DFT results

polar orthorhombic (Pca21) HfO2 with Ba on 3.12% of the cation sites and compensating vacancies on 1.56% of the O sites, clamped to the polar phase's (001) plane at -3% biaxial strain, in its own lowest orientation, one quasi-random Hf31BaO63 cell by PBEsol (remark: not checked against measurements) => pseudocubic lattice parameter, shortest axis 4.870 Å, bpc (apc ≤ bpc ≤ cpc) 5.091 Å, maximum pseudocubic lattice parameter 5.304 Å
t-phase Hf0.5Zr0.5O2 (P42/nmc) with 6.25% Y (cation-site basis) and 1.56% compensating O vacancies (O-site basis), epitaxially strained to the (111) plane of the polar phase at -3% biaxial strain, in its own lowest-energy orientation, single Hf15Zr15Y2O63 SQS by r²SCAN+rVV10 (remark: not checked against measurements; the tetragonal cell is distorted, and is tetragonal only on average) => pseudocubic lattice parameter, shortest axis 5.104 Å, bpc (apc ≤ bpc ≤ cpc) 5.131 Å, maximum pseudocubic lattice parameter 5.307 Å
ZrO2 in the tetragonal P42/nmc phase with 3.12% calcium and 6.25% niobium substitution on the cation sublattice, fully relaxed, single Zr29Nb2CaO64 SQS by r2SCAN (remark: not checked against measurements) => pseudocubic lattice parameter, shortest axis 5.090 Å, bpc (apc ≤ bpc ≤ cpc) 5.101 Å, maximum pseudocubic lattice parameter 5.227 Å
t-HfO2 (P42/nmc), epitaxial constraint: polar phase (101), biaxial strain -2%, orientation chosen by lowest energy for this phase by PBEsol (remark: not checked against measurements) => pseudocubic lattice parameter, shortest axis 4.917 Å, bpc (apc ≤ bpc ≤ cpc) 5.073 Å, maximum pseudocubic lattice parameter 5.190 Å
polar orthorhombic ZrO2 (space group 29) with a cation-site Si fraction of 6.25%, epitaxially strained to the (001) plane of the polar phase at -2% biaxial strain, in its own lowest-energy orientation, single Zr30Si2O64 SQS by LDA (remark: not checked against measurements) => pseudocubic lattice parameter, shortest axis 4.904 Å, bpc (apc ≤ bpc ≤ cpc) 5.071 Å, maximum pseudocubic lattice parameter 5.132 Å
polar orthorhombic ZrO2 (space group 29) with a cation-site Ce fraction of 6.25%, epitaxially strained to the (001) plane of the polar phase at -3% biaxial strain, in its own lowest-energy orientation, single Zr30Ce2O64 SQS by r²SCAN+rVV10 (remark: not checked against measurements) => pseudocubic lattice parameter, shortest axis 4.935 Å, bpc (apc ≤ bpc ≤ cpc) 5.130 Å, maximum pseudocubic lattice parameter 5.349 Å
polar orthorhombic Hf0.5Zr0.5O2 (space group 29) with a cation-site Ti fraction of 6.25%, epitaxially strained to the (001) plane of the polar phase at +1% biaxial strain, in its own lowest-energy orientation, single Hf15Zr15Ti2O64 SQS by LDA (remark: not checked against measurements) => pseudocubic lattice parameter, shortest axis 4.948 Å, bpc (apc ≤ bpc ≤ cpc) 5.026 Å, maximum pseudocubic lattice parameter 5.237 Å
antipolar orthorhombic (Pbca) ZrO2 with Ba on 3.12% of the cation sites and compensating vacancies on 1.56% of the O sites, stress-free, one quasi-random Zr31BaO63 cell by PBEsol (remark: not checked against measurements) => pseudocubic lattice parameter, shortest axis 5.025 Å, bpc (apc ≤ bpc ≤ cpc) 5.104 Å, maximum pseudocubic lattice parameter 5.269 Å
tetragonal (P42/nmc) Hf0.5Zr0.5O2 with Y on 6.25% of the cation sites, Gd on 6.25% of the cation sites and compensating vacancies on 3.12% of the O sites, stress-free, one quasi-random Hf14Zr14Y2Gd2O62 cell by r2SCAN (remark: not checked against measurements; the tetragonal cell is distorted, and is tetragonal only on average; nearer to cubic than to tetragonal) => pseudocubic lattice parameter, shortest axis 5.132 Å, bpc (apc ≤ bpc ≤ cpc) 5.144 Å, maximum pseudocubic lattice parameter 5.147 Å
t-phase Hf0.5Zr0.5O2 (P42/nmc) with 6.25% Mg (cation-site basis) and 3.12% compensating O vacancies (O-site basis), epitaxially strained to the (001) plane of the polar phase at -2% biaxial strain, in its own lowest-energy orientation, single Hf15Zr15Mg2O62 SQS by PBEsol (remark: not checked against measurements; the tetragonal cell is distorted, and is tetragonal only on average) => pseudocubic lattice parameter, shortest axis 4.939 Å, bpc (apc ≤ bpc ≤ cpc) 5.110 Å, maximum pseudocubic lattice parameter 5.162 Å
tetragonal (P42/nmc) ZrO2 with La on 12.5% of the cation sites and compensating vacancies on 3.12% of the O sites, with the dopants clustered on neighbouring sites, unstrained Zr28La4O62 supercell by LDA (remark: not checked against measurements) => pseudocubic lattice parameter, shortest axis 5.099 Å, bpc (apc ≤ bpc ≤ cpc) 5.110 Å, maximum pseudocubic lattice parameter 5.149 Å
Ti-doped m-HfO2 (P21/c), 6.25 cat% Ti, fully relaxed, single Hf30Ti2O64 SQS by r²SCAN+rVV10 (remark: not checked against measurements) => pseudocubic lattice parameter, shortest axis 5.073 Å, bpc (apc ≤ bpc ≤ cpc) 5.165 Å, maximum pseudocubic lattice parameter 5.252 Å
P21/c-phase HfO2 with 3.12% of the cation sites taken by Nb and 1.56% of the anion sites taken by N, fully relaxed, single Hf31NbO63N SQS by r²SCAN+rVV10 (remark: not checked against measurements) => pseudocubic lattice parameter, shortest axis 5.087 Å, bpc (apc ≤ bpc ≤ cpc) 5.178 Å, maximum pseudocubic lattice parameter 5.264 Å
Si:ZrO2, tetragonal P42/nmc, 3.12% cation-site substitution with 3.12% O-site vacancies that are not charge-compensated, fully relaxed, single Zr31SiO62 SQS by r2SCAN (remark: not checked against measurements) => pseudocubic lattice parameter, shortest axis 5.080 Å, bpc (apc ≤ bpc ≤ cpc) 5.082 Å, maximum pseudocubic lattice parameter 5.194 Å
titanium-doped tetragonal-phase HfO2 (P42/nmc), doping level 6.25% of cation sites, epitaxially strained to the (111) plane of the polar phase at -1% biaxial strain, in its own lowest-energy orientation, single Hf30Ti2O64 SQS by PBEsol (remark: not checked against measurements; the tetragonal cell is distorted, and is tetragonal only on average) => pseudocubic lattice parameter, shortest axis 5.051 Å, bpc (apc ≤ bpc ≤ cpc) 5.054 Å, maximum pseudocubic lattice parameter 5.187 Å
monoclinic (P21/c) ZrO2 with In on 3.12% of the cation sites and Nb on 3.12% of the cation sites, stress-free, one quasi-random Zr30InNbO64 cell by r2SCAN (remark: not checked against measurements) => pseudocubic lattice parameter, shortest axis 5.149 Å, bpc (apc ≤ bpc ≤ cpc) 5.221 Å, maximum pseudocubic lattice parameter 5.329 Å
ferroelectric Pca21-phase HfO2 with uncompensated V_O (1.56% of O sites), lattice-matched to the (111) plane of the polar phase at +2% biaxial strain, in its own lowest-energy orientation, Hf32O63 supercell by r2SCAN (remark: not checked against measurements) => pseudocubic lattice parameter, shortest axis 5.073 Å, bpc (apc ≤ bpc ≤ cpc) 5.084 Å, maximum pseudocubic lattice parameter 5.292 Å
monoclinic (P21/c) HfO2 with Mg on 3.12% of the cation sites and compensating vacancies on 1.56% of the O sites, clamped to the polar phase's (111) plane at 0% biaxial strain, in its own lowest orientation, one quasi-random Hf31MgO63 cell by r2SCAN (remark: not checked against measurements; the monoclinic phase is strongly distorted) => pseudocubic lattice parameter, shortest axis 5.056 Å, bpc (apc ≤ bpc ≤ cpc) 5.171 Å, maximum pseudocubic lattice parameter 5.400 Å
t-phase Hf0.5Zr0.5O2 (P42/nmc) with 3.12% Sr (cation-site basis) and 1.56% compensating O vacancies (O-site basis), epitaxially strained to the (111) plane of the polar phase at +1% biaxial strain, in its own lowest-energy orientation, single Zr16Hf15SrO63 SQS by PBEsol (remark: not checked against measurements; the tetragonal cell is distorted, and is tetragonal only on average) => pseudocubic lattice parameter, shortest axis 5.087 Å, bpc (apc ≤ bpc ≤ cpc) 5.088 Å, maximum pseudocubic lattice parameter 5.190 Å
HfO2:Ca,Mo (6.25 and 6.25 cat%, respectively) in the monoclinic P21/c phase, fully relaxed, single Hf28Ca2Mo2O64 SQS by PBEsol (remark: not checked against measurements) => pseudocubic lattice parameter, shortest axis 5.102 Å, bpc (apc ≤ bpc ≤ cpc) 5.185 Å, maximum pseudocubic lattice parameter 5.269 Å
monoclinic (P21/c) Hf0.5Zr0.5O2 with Pb on 9.38% of the cation sites and compensating vacancies on 4.69% of the O sites, stress-free, one quasi-random Zr15Hf14Pb3O61 cell by LDA (remark: not checked against measurements) => pseudocubic lattice parameter, shortest axis 5.119 Å, bpc (apc ≤ bpc ≤ cpc) 5.131 Å, maximum pseudocubic lattice parameter 5.264 Å
Si-doped m-ZrO2 (P21/c), 12.5 cat% Si, fully relaxed, single Zr28Si4O64 SQS by r2SCAN (remark: not checked against measurements; the monoclinic phase is strongly distorted; a more distorted form of the stress-free monoclinic phase is lower) => pseudocubic lattice parameter, shortest axis 5.074 Å, bpc (apc ≤ bpc ≤ cpc) 5.129 Å, maximum pseudocubic lattice parameter 5.366 Å
germanium-doped tetragonal-phase ZrO2 (P42/nmc), doping level 6.25% of cation sites, epitaxially strained to the (001) plane of the polar phase at -2% biaxial strain, in its own lowest-energy orientation, single Zr30Ge2O64 SQS by r2SCAN (remark: not checked against measurements) => pseudocubic lattice parameter, shortest axis 4.952 Å, bpc (apc ≤ bpc ≤ cpc) 5.129 Å, maximum pseudocubic lattice parameter 5.212 Å
tetragonal (P42/nmc) HfO2 with N on 6.25% of the anion sites and compensating vacancies on 3.12% of the O sites, stress-free, Hf32O58N4 cell by LDA (remark: not checked against measurements; the tetragonal cell is distorted, and is tetragonal only on average) => pseudocubic lattice parameter, shortest axis 5.015 Å, bpc (apc ≤ bpc ≤ cpc) 5.033 Å, maximum pseudocubic lattice parameter 5.070 Å
antipolar orthorhombic (Pbca) HfO2 with Si on 6.25% of the cation sites, clamped to the polar phase's (111) plane at -1% biaxial strain, in its own lowest orientation, one quasi-random Hf30Si2O64 cell by r²SCAN+rVV10 (remark: not checked against measurements) => pseudocubic lattice parameter, shortest axis 4.966 Å, bpc (apc ≤ bpc ≤ cpc) 5.015 Å, maximum pseudocubic lattice parameter 5.183 Å
t-phase HfO2 (P42/nmc) with 6.25% Sc (cation-site basis) and 1.56% compensating O vacancies (O-site basis), epitaxially strained to the (111) plane of the polar phase at -2% biaxial strain, in its own lowest-energy orientation, single Hf30Sc2O63 SQS by r²SCAN+rVV10 (remark: not checked against measurements; the tetragonal cell is distorted, and is tetragonal only on average) => pseudocubic lattice parameter, shortest axis 5.057 Å, bpc (apc ≤ bpc ≤ cpc) 5.061 Å, maximum pseudocubic lattice parameter 5.180 Å
carbon-doped tetragonal-phase HfO2 (P42/nmc), doping level 6.25% of cation sites, fully relaxed, single Hf30C2O64 SQS by HSE06 (remark: not checked against measurements; the tetragonal cell is distorted, and is tetragonal only on average) => pseudocubic lattice parameter, shortest axis 5.062 Å, bpc (apc ≤ bpc ≤ cpc) 5.094 Å, maximum pseudocubic lattice parameter 5.203 Å
N-substituted m-phase HfO2 (P21/c) with an anion-site N fraction of 3.12% and a compensating O-vacancy fraction of 1.56%, lattice-matched to the (111) plane of the polar phase at 0% biaxial strain, in its own lowest-energy orientation, Hf32O61N2 supercell by r2SCAN (remark: not checked against measurements; the monoclinic phase is strongly distorted) => pseudocubic lattice parameter, shortest axis 5.066 Å, bpc (apc ≤ bpc ≤ cpc) 5.174 Å, maximum pseudocubic lattice parameter 5.399 Å
antipolar orthorhombic (Pbca) HfO2 with Gd on 6.25% of the cation sites, Ti on 3.12% of the cation sites and compensating vacancies on 1.56% of the O sites, stress-free, one quasi-random Hf29Gd2TiO63 cell by r²SCAN+rVV10 (remark: not checked against measurements) => pseudocubic lattice parameter, shortest axis 5.025 Å, bpc (apc ≤ bpc ≤ cpc) 5.056 Å, maximum pseudocubic lattice parameter 5.234 Å
HfO2 in the tetragonal P42/nmc phase with 6.25% yttrium and 6.25% niobium substitution on the cation sublattice, epitaxially strained to the (001) plane of the polar phase at -2% biaxial strain, in its own lowest-energy orientation, single Hf28Y2Nb2O64 SQS by r2SCAN (remark: not checked against measurements; the tetragonal cell is distorted, and is tetragonal only on average) => pseudocubic lattice parameter, shortest axis 4.942 Å, bpc (apc ≤ bpc ≤ cpc) 5.152 Å, maximum pseudocubic lattice parameter 5.281 Å
tetragonal (P42/nmc) HfO2 with N on 3.12% of the anion sites and F on 3.12% of the anion sites, stress-free, Hf32O60N2F2 cell by r²SCAN+rVV10 (remark: not checked against measurements; the tetragonal cell is distorted, and is tetragonal only on average) => pseudocubic lattice parameter, shortest axis 5.055 Å, bpc (apc ≤ bpc ≤ cpc) 5.083 Å, maximum pseudocubic lattice parameter 5.188 Å
monoclinic (P21/c) HfO2 with La on 6.25% of the cation sites and compensating vacancies on 1.56% of the O sites, clamped to the polar phase's (001) plane at +2% biaxial strain, in its own lowest orientation, one quasi-random Hf30La2O63 cell by r²SCAN+rVV10 (remark: not checked against measurements) => pseudocubic lattice parameter, shortest axis 5.143 Å, bpc (apc ≤ bpc ≤ cpc) 5.144 Å, maximum pseudocubic lattice parameter 5.369 Å